TiV$_{5}$Sb$_{2}$ in P$\bar{4}$m2, no. 115, neutral interstitial H, 32-atom cell, from the pure elements | r2SCAN+SOC (remark: doubtful: it includes the strain energy of another functional's geometry) | energy of formation -0.5 eV
Ca$_{2}$Pd$_{6}$Sn in P$\bar{3}$, no. 147, neutral interstitial O, 27-atom cell, from the pure elements | r2SCAN+D3(BJ)-ATM | energy of formation -1.6 eV
RhPt$_{2}$ in I4/mmm, no. 139, neutral Rh-site vacancy, 27-atom cell, Pt-rich | r2SCAN meta-GGA | energy of formation 0.6 eV
Y2IrPt3Al4 in P-4m2, neutral Y vacancy, 40-atom cell, from the pure elements | r2SCAN meta-GGA | energy of formation 4.2 eV